DFT results

compound & symmetry & case & functional & remark & result \\
\hline
Mn4Pd5Ag & P4/mmm & Fe substituting for Mn (next to 1 Ag, 5 Mn and 8 Pd), 12.5% Fe & r²SCAN & not the ground state & length of lattice vector a 3.155 Å; lattice parameter c 15.23 Å; mean dopant-site bond length (CN = 14) 2.847 Å; ΔV$_{atom}$/V$_{atom}$ -0.668 % \\
Ca$_{2}$YZn$_{3}$ & P4/mmm, no. 123 & (110) surface plane, thickness t = 7.6 Å & LDA & - & work function 3.35 eV \\
V$_{2}$RhC & P6$_{3}$/mmc, no. 194 & (11-20) surface plane, thickness t = 7.1 Å & GGA-PBEsol & - & N(E) within ~0.2 eV of E$_{F}$ 0.913 states/eV per atom \\
RhPt$_{3}$ & R-3m, no. 166 & - & r²SCAN & - & length of lattice vector a 2.764 Å; lattice parameter c 27.06 Å; density 19.15 g/cm³; mean nearest-neighbour distance 2.726 Å; shortest interatomic distance 2.714 Å \\
Ga$_{2}$S$_{2}$Te & I4$_{1}$md, no. 109 & Pd replacing Ga (Pd$_{\mathrm{Ga}}$), 1/12 substitution & GGA-PBEsol & doubtful & cell spin magnetic moment 0.333 μ_B; largest atomic spin magnetic moment 0.135 μ_B \\
Ca2RhN2 & I4/mmm & - & GGA-PBEsol & - & volume 15.4 Å3/atom \\
MgZrNb$_{2}$O$_{8}$ & P2, no. 3 & Lu replacing Zr (Lu$_{\mathrm{Zr}}$), 1/4 substitution & WC & doubtful: it includes the strain energy of another functional's geometry & substitution energy E$_{sub}$ 2.26 eV \\
Ca$_{2}$Pt$_{3}$CuAl$_{4}$ & P-4m2, no. 115 & neutral Ca-on-Pt antisite defect (Ca$_{\mathrm{Pt}}$) (5-fold site), periodic cell with 30 atoms & HSE & - & N(E) within ~0.4 eV of E$_{F}$ 0.376 states/eV per atom \\
wurtzite lithium bromide & - & (10-10) surface plane, thickness t = 14.3 Å & r²SCAN+rVV10 & doubtful: it includes the strain energy of another functional's geometry & surface energy σ 0.27 J m⁻² \\
Ti$_{2}$TaMo$_{6}$ & C2/m, no. 12 & (010) surface plane, thickness t = 6.6 Å & rMS-RPBEl & - & work function 4.60 eV \\
RhPt$_{5}$ & - & (100) thin film, around 10 angstroms thick, outermost platinum swapped out for palladium & optB88-vdW & - & work function 5.18 eV \\
BaSrMgAs$_{2}$ & Cmc2$_{1}$, no. 36 & (010) surface plane, thickness t = 17.3 Å & PET-MAD-S 1.6 (machine-learned potential) & - & surface energy σ 0.69 J m⁻² \\
Al$_{5}$Sb$_{3}$Te$_{3}$ & Pm, no. 6 & P replacing Te (P$_{\mathrm{Te}}$) (2-fold site), 1/9 substitution & M06-SX & - & calculated largest E$_{g}$ near the Fermi energy 1.265 eV; calculated highest occupied to lowest unoccupied eigenvalue gap 1.265 eV; cell spin magnetic moment 1 μ_B; largest atomic spin magnetic moment 0.329 μ_B \\
vanadium aluminum carbide (V$_{2}$AlC) & - & (11-20) thin film, thickness t ≈ 7 Å (ordered-cell indices), In substitution at the outermost Al sites & HSE & - & N(E) within ~0.2 eV of E$_{F}$ 0.339 states/eV per atom \\
NiTa$_{2}$Se$_{6}$ & - & Bi replacing Se (Bi$_{\mathrm{Se}}$) (site 2 of 3) in a sheet, 1/18 substitution & MS0 & doubtful & work function 5.04 eV \\
MnFe$_{4}$ & Fmmm, no. 69 & - & r²SCAN & doubtful & volume 12.4 Å3/atom \\